Q: What does ωB97X-D3(BJ) give for the transition state of the gas-phase abstraction Ru(EtCp)2 + OH → Ru(cyclo[C(CHCH3)CHCHCHCH])(EtCp) + H2O (doublet path)?
A: The bond-breaking C···H distance is 1.18 angstrom, the MBO(C–H) for the breaking bond is 0.74, the forming O–H bond length is 1.41 angstrom and the Mayer bond order of the forming O-H bond is 0.29.

Q: What does r2SCAN ΔSCF on r2SCAN+rVV10 geometries give for an S atom (in CHOS; bonded to C, and to 3 Ru of the surface) of reacted COS (turned into CHOS (with H from the slab, on Ru)) on H/Ru(0001) (1 ML, fcc hollow) (θ = 0.99 nm⁻²) (remark: its lab check passed, but had no case like this; other products may be lower)?
A: The S 2p3/2 binding energy (referenced to the Fermi level, calibrated to one measured line) is 162.20 eV.

Task: estimate the r2SCAN+rVV10//rev-vdW-DF2 result for the surface reaction between Al(CH3)3Cl* and MoCl3* giving Al(CH3)2Cl* and Mo(CH3)Cl3* on molybdenum (111) (remark: the same calculation in rev-vdW-DF2 missed its lab check; the barrier may be far too high, as the path may not begin at the reactant's lowest pose; only an estimate, as no saddle converged).
Answer: reaction barrier referenced to the separately adsorbed reactants 2.55 eV

Task: estimate the r2SCAN on r2SCAN+rVV10 geometries result for a C atom (bonded to H, 2 C and Ru; C-C 1.43 to 1.51 Å, C-Ru 2.22 Å; one of 2 alike) of gaseous tricarbonyl(1,3-cyclohexadiene)ruthenium (Ru(chd)(CO)3) (isolated molecule).
Answer: atoms-in-molecules (AIM) charge on C in the ground state -0.10 e and Bader charge of C with the core hole (hole charge included) -1.14 e

Q: What does ωB97X-D3(BJ) give for the product-complex minimum on the gas-phase potential energy surface for the protolysis TiCl4 + N2H4 → Ti(NH2NH)Cl3 + HCl (multiplicity = 1)?
A: The r_Ti–Cl (bond cleaved in the reaction) is 4.30 angstrom, the Mayer bond index of the Ti-Cl bond that the reaction cleaves is 0.00, the r_H–N (bond cleaved in the reaction) is 2.02 angstrom, the Mayer bond index of the H-N bond that the reaction cleaves is 0.04, the separation of the titanium and nitrogen atoms between which the reaction forms a bond is 1.88 angstrom and the Mayer bond order of the Ti–N bond formed in the reaction is 1.45.

Task: estimate the LAK with a full core hole on r2SCAN geometries result for the mean spectrum of 8 random O atoms in amorphous InGaZnO4 of low density (5.53 g/cm³) (defect-free, quenched sample 4, 1 eV broadening, energy scale calibrated to ZnO's measured peak) (remark: not checked against measurements; a learned potential made the glass).
Answer: O K-edge σ_abs at peak 1 of 2 0.88 Mb and X-ray absorption cross-section σ at the 2nd of 2 O K-edge peaks 0.79 Mb

Q: What does r2SCAN+rVV10//rev-vdW-DF2 give for the surface reaction CCHCHCHCC_ads → CCHCHCHC_ads + C_ads at the Al/Sc-terminated (111) surface of Al3Sc (remark: not checked against measurements; an adsorbed atom has sunk below the surface)?
A: The reaction energy relative to isolated adsorbed species, without coadsorbate interactions is -0.60 eV.

Task: estimate the r2SCAN result for interstitial O in amorphous In-Ga-Zn oxide (In:Ga:Zn = 4:1:1) (mean over sites) (remark: a learned potential made the glass; not checked against measurements, and a related check on crystals missed).
Answer: (0/2-) charge transition level above the VBM 0.63 eV

Task: estimate the harmonic transition-state theory on optB88-vdW//rev-vdW-DF2 result for the reaction Al(CH3)2* → Al(CH3)* + CH3* on Al-terminated RuAl(100) (remark: the same calculation in rev-vdW-DF2 missed its lab check on barriers).
Answer: 200 °C forward rate constant, log10(k/s⁻¹) 6.9, 300 °C forward rate constant, log10(k/s⁻¹) 7.9, 400 °C forward rate constant, log10(k/s⁻¹) 8.6 and log10 of the backward rate constant in site⁻¹ s⁻¹ at 300 °C and unit coverages 10.2

Task: estimate the PBEsol on HSE06 geometries result for a v_Si-v_Si pair in Si (charge -1, spin 1/2, about Cs symmetry, nucleus: Si with 3 Si at 2.36 to 2.40 Å, 3.58 Å from the atom with the most spin, mean of 2 alike) (remark: the ground state is unsure; may not be the lowest state of this charge; another electronic state than HSE06's; may be spin-contaminated; not the lowest state that a search found).
Answer: N↑ − N↓ in the atom's Voronoi cell 0.135 electrons

Q: What does RPBE-D3//r2SCAN+rVV10 give for BuNH2 adsorbed on β-Si3N4(0001) with 6.0 NH2 and 6.0 NH per nm² (molecularly adsorbed at 0.67 per nm²) (remark: not checked against measurements)?
A: The adsorbate binding energy E_b (more negative = stronger binding) is -0.53 eV.

Q: What does PBE0-D3(BJ) give for the gas-phase reaction MoF4 + H2 → MoHF3 + HF?
A: The absolute value of the TS imaginary frequency is 853 cm⁻¹, the d‡(H···H), breaking bond is 0.925 angstrom, the Mo-F distance of the breaking bond at the TS is 2.063 angstrom, the forming F-H bond length in the transition state is 1.336 angstrom and the forming Mo-H bond length in the transition state is 1.850 angstrom.